Y_Hf at the head-to-tail 90° (011) DW in o-Hf₀.₅Zr₀.₅O₂ (Pca21), a twin that exchanges b and c, by the operation (a,c,b), cations ordered in planes that alternate along a, charge -1, defect at (0, 0, 0) of the non-polar parent's cell, one defect per 75 Å² of wall, wall moving with oxygen staying in its cation tetrahedron; HSE06 on r2SCAN+rVV10 geometries (remark: not checked against measurements); barrier for the same area of wall without the defect: 0.041 eV
Al in place of Zr paired with a vacancy of O at the 180° domain wall on (100) in polar orthorhombic (Pca21) ZrO2, with the tetragonal pattern kept and the polar layers in register, charge +1, defect at (0, 0, 0) and (0.25, -0.25, 0.25) of the non-polar parent's cell, 3-fold O site, one defect per 51 Å² of wall, wall moving with oxygen staying in its cation tetrahedron; PBEsol on r2SCAN+rVV10 geometries (remark: not checked against measurements; depends on the cell's width); barrier for the same area of wall without the defect: 0.198 eV
La substituting for Hf at the 180° domain wall on (100) in ferroelectric orthorhombic (Pca2_1) HfO₂, DW type: tetragonal pattern conserved with no polar-layer offset, charge: -1, defect position in nonpolar parent cell: (0, 0, 0), DW area per defect: 51 Å², DW motion: O stays in its cation tetrahedron; HSE06 on r2SCAN+rVV10 geometries (remark: not checked against measurements; depends on the cell's width); barrier for the same area of wall without the defect: 0.337 eV
Al on the Hf sublattice paired with a missing O atom at the 180° ferroelectric domain wall on (100) in polar orthorhombic (Pca2₁) Hf₀.₅Zr₀.₅O₂, with the tetragonal pattern reversed and the polar layers in register, cations ordered in planes that alternate along c, charge +1, defect at (0, 0, 0) and (-0.25, -0.25, 0.25) of the non-polar parent's cell, 3-fold O site, one defect per 51 Å² of wall, wall moving with oxygen crossing the cation plane; r2SCAN on r2SCAN+rVV10 geometries (remark: not checked against measurements); barrier for the same area of wall without the defect: 0.105 eV
proton bound to O at the head-to-tail 90° domain wall on (011) in polar orthorhombic (Pca21) HfO2, a twin that exchanges b and c, by the operation (a,c,b), charge +1, defect at (0.25, 0.75, 0.75) of the non-polar parent's cell, 3-fold O site, one defect per 74 Å² of wall, wall moving with oxygen staying in its cation tetrahedron; HSE06 on r2SCAN+rVV10 geometries (remark: not checked against measurements); barrier for the same area of wall without the defect: 0.060 eV
Y substituting for Zr at the 180° domain wall on (100) in ferroelectric orthorhombic (Pca2_1) ZrO₂, with the tetragonal pattern reversed and the polar layers in register, charge -1, defect at (0, 0, 0) of the non-polar parent's cell, one defect per 51 Å² of wall, wall moving with oxygen crossing the cation plane; r2SCAN on r2SCAN+rVV10 geometries (remark: not checked against measurements); barrier for the same area of wall without the defect: 0.071 eV
H_N at the 180° domain wall parallel to (10-10) in hexagonal wurtzite AlN, zigzag inversion domain wall IDB*, defect charge +2, one defect in every 93 Å² of wall plane, wall held planar throughout its motion; LDA on r2SCAN+rVV10 geometries (remark: not checked against measurements); barrier for the same area of wall without the defect: 2.976 eV
Gd substituting for Zr at the 180° domain wall on (010) in ferroelectric orthorhombic (Pca2_1) ZrO₂, DW type: tetragonal pattern conserved with no polar-layer offset, charge: -1, defect position in nonpolar parent cell: (0, 0, 0), DW area per defect: 54 Å², DW motion: O stays in its cation tetrahedron; LDA on r2SCAN+rVV10 geometries (remark: not checked against measurements); barrier for the same area of wall without the defect: 0.174 eV